Calculations on a substitutional molybdenum impurity at the bismuth site (Mo_Bi) in monoclinic BiSbTe₃ (P2/m) (atomically ordered alloy) with r2SCAN+rVV10 (remark: the spin is unsure) yield a unpaired electrons (charge 0) of 3 and a local moment on the Mo atom (charge 0, in its PAW sphere) of 2.44 μB.
With r2SCAN+rVV10, we obtain for a substitutional molybdenum impurity at the cadmium site (Mo_Cd) in cubic ordered Mg₀.₇₅Cd₀.₂₅Te (P4̄3m) (atomically ordered alloy) (remark: the spin is unsure) a unpaired electrons (charge +2) of 2, a unpaired electrons (charge +1) of 3, a unpaired electrons (charge -1) of 5, a local moment on the Mo atom (charge +2, in its PAW sphere) of 1.74 μB, a local moment on the Mo atom (charge +1, in its PAW sphere) of 2.53 μB and a local moment on the Mo atom (charge -1, in its PAW sphere) of 3.72 μB.
With DFT-r2SCAN, we obtain for a substitutional iridium impurity at the silicon site (Ir_Si) in tetragonal zirconium silicate (I4₁/amd) (remark: the spin is unsure) a unpaired electrons (charge +3) of 2, a unpaired electrons (charge +2) of 1, a unpaired electrons (charge +1) of 0.0, a unpaired electrons (charge 0) of 1, a unpaired electrons (charge -2) of 1 and a unpaired electrons (charge -4) of 1.
With DFT-r2SCAN, we obtain for a substitutional sodium impurity at the indium site (Na_In) in cubic ordered In₀.₂₅Al₀.₇₅P (P4̄3m) (atomically ordered alloy) (remark: the spin is unsure) a unpaired electrons (charge +1) of 3, a unpaired electrons (charge 0) of 2, a unpaired electrons (charge -1) of 1, a unpaired electrons (charge -2) of 0.0, a local moment on the Na atom (charge +1, in its PAW sphere) of 0.02 μB and a local moment on the Na atom (charge 0, in its PAW sphere) of 0.02 μB.
With DFT-r2SCAN, we obtain for a substitutional carbon impurity at the sulfur site (C_S) in cubic ordered ZnSe₀.₂₅S₀.₇₅ (P4̄3m) (atomically ordered alloy) (remark: the spin is unsure) a unpaired electrons (charge +3) of 1, a unpaired electrons (charge 0) of 2, a unpaired electrons (charge -1) of 1, a unpaired electrons (charge -2) of 0.0, a local moment on the C atom (charge +3, in its PAW sphere) of 0.41 μB and a local moment on the C atom (charge 0, in its PAW sphere) of 0.63 μB.
Calculations on a substitutional titanium impurity at the indium site (Ti_In) in tetragonal ordered In₀.₅Al₀.₅P (P4̄m2) with DFT-r2SCAN (remark: the spin is unsure) yield a unpaired electrons (charge +1) of 0.0, a unpaired electrons (charge 0) of 1, a unpaired electrons (charge -1) of 2, a local moment on the Ti atom (charge 0, in its PAW sphere) of 0.88 μB and a local moment on the Ti atom (charge -1, in its PAW sphere) of 1.42 μB.
Calculations on a substitutional bromine impurity at the oxygen site (Br_O) in magnesium aluminate spinel with DFT-r2SCAN yield a unpaired electrons (charge +2) of 1, a unpaired electrons (charge +1) of 0.0 and a local moment on the Br atom (charge +2, in its PAW sphere) of 0.21 μB.